scalar-relativistic LDA predicts that an isolated pair of neutral Sb and Pb atoms (lowest electronic state found, relative to the separate atoms) (remark: not checked against measurements) has an E_int at R = 0.9 Å of 569.0 eV, an E_int at R = 1 Å of 360.0 eV and an E_int at R = 1.1 Å of 228.8 eV.
HSE06 on r²SCAN geometries predicts that a Zn atom (bonded to 4 O; 3.33 Å from the defect) at an O vacancy (charge 0; the missing O was bonded to 2 In, 1 Ga and 1 Zn; nearest metals Ga at 1.4 Å, In at 2.0 Å, Zn at 2.5 Å, In at 2.7 Å and Zn at 3.2 Å) in a-InGaZnO4 (remark: such values missed their lab check; a learned potential made the glass) has a nuclear quadrupole coupling constant C_Q of ⁶⁷Zn of 19.8 MHz.